DFT results

compound	space group	functional	formation energy [eV per atom]	observed
LaLuO3	Pnma	r²SCANh	-3.81	-
SrMgMn(PO4)2	P-1	r²SCAN+U	-2.87	-
LiNbO3-type ZnGeO3	R3c	DFT-HSE06	-1.57	-
Ge1 Te5 Zr4	C2/m, no. 12	r²SCAN+rVV10	-1.02	-
Au2 Hg1 S4 Sn1	I-42m, no. 121	r²SCAN+rVV10	-0.11	-
γ-trititanium pentoxide	C2/c, no. 15	DFT-r2SCAN	-3.23	Ti3O5 (C2/m): formation enthalpy = -584 kcal/mol (298 K)
Al1 Bi3 S6	P21/m, no. 11	r²SCAN+rVV10	-0.62	-
O6 Sb1 Sc1 Zn2	R3, no. 146	r²SCANh	-2.21	-